r2SCAN+rVV10 gives C8H7NdO9 (space group P-1) a ΔH_f of -1.1 eV/atom.